First-principles data

formula & space group & case & method & result \\
\hline
Cs2PbSnBr5Cl & #38 & - & DFT (PBE) & atomic volume 41.8 Å3/atom \\
WSiC2 & P63mc & (11-20) surface, 4.6 Å film & PET-MAD-S 1.6 (machine-learned potential) & specific surface energy 2.25 J m⁻² \\